{"formula": "orthorhombic ScAg2Zn", "sg": "Cmcm", "case": "(001) slab, 4.6 Å film", "xc": "DFT (LDA)", "remark": "doubtful: it includes the strain energy of another functional's geometry", "surface energy γ [J/m2]": 1.56}
{"formula": "monoclinic Ag2Sn3Se8", "sg": "C2/m", "case": "(110) slab, 13.0 Å film", "xc": "N12", "remark": "doubtful: it includes the strain energy of another functional's geometry", "surface energy γ [J/m2]": -0.10}
{"formula": "monoclinic Pd5Se", "sg": "C2/m", "case": "(010) slab, 4.3 Å film", "xc": "HISS", "remark": "doubtful: it includes the strain energy of another functional's geometry", "surface energy γ [J/m2]": 0.93}
{"formula": "BaPtPdAl2", "sg": "Cmme", "case": "(110) surface, 4.5 Å film", "xc": "r2SCAN+SOC", "remark": "doubtful: it includes the strain energy of another functional's geometry", "surface energy γ [J/m2]": 0.82}
{"formula": "NiAgCu2", "sg": "R-3m", "case": "(11-20) surface, 6.6 Å film", "xc": "EAM (force field)", "surface energy γ [J/m2]": 1.39}
{"formula": "rhombohedral Mg4Cu2Zn", "sg": "R-3m", "case": "(0001) slab, 7.0 Å film", "xc": "DFT-PBEsol", "surface energy γ [J/m2]": 0.88}
{"formula": "tetragonal YRh2As2", "sg": "P4/nmm", "case": "(100) slab, 4.2 Å film", "xc": "hybrid DFT (HSE06)", "remark": "doubtful: it includes the strain energy of another functional's geometry", "surface energy γ [J/m2]": 1.10}
{"formula": "tetragonal Mn3Co", "sg": "P4/mmm", "case": "(110) slab, 3.9 Å film", "xc": "MEAM (force field)", "surface energy γ [J/m2]": 1.49}